First-principles data

- non-crystalline Ga-Zn oxide of metal composition Ga:Zn = 5:1, Ga atom (bonded to 5 O; 3.49 Å from the defect) at an O vacancy with one H 2.1 Å away (charge -1; as H on metal; the missing O was bonded to 3 Ga; the metals nearest to the vacant site are Ga at 1.5 Å, Ga at 1.7 Å, Ga at 2.5 Å, Ga at 3.5 Å and Zn at 3.5 Å): r²SCAN (remark: not checked against measurements; a learned potential made the glass; metals trap two of the electrons; without the cell's charged background, about 0.2 eV higher per unit of positive charge; with the core hole its sign may differ) Ga 1s binding energy shift in the initial-state approximation, relative to the Ga mean in the pristine film -0.38 eV, change in the atom's initial-state Ga 1s binding energy on introducing the defect -0.45 eV
- non-crystalline Ga-Zn oxide of metal composition Ga:Zn = 2:1, Ga atom (bonded to 4 O; 3.01 Å from the defect) at interstitial H (charge -1; as a hydroxyl; nearest metals Ga at 2.5 Å, Zn at 2.5 Å, Zn at 2.5 Å, Ga at 3.0 Å and Ga at 3.0 Å): r²SCAN (remark: not checked against measurements; a learned potential made the glass; metals trap two of the electrons; includes a lasting rearrangement of the glass; without the cell's charged background, about 0.2 eV higher per unit of positive charge; with the core hole its sign may differ) Ga 1s binding energy shift in the initial-state approximation, relative to the Ga mean in the pristine film 0.03 eV, change in the atom's initial-state Ga 1s binding energy on introducing the defect 0.23 eV